DFT results

formula & symmetry & method & shear modulus [GPa] & Young's modulus [GPa] \\
\hline
half-Heusler ScPtSb & F-43m, #216 & DFT-r2SCAN & 60 & 156 \\
ScAuIn & P-62c & DFT-r2SCAN & 55 & 139 \\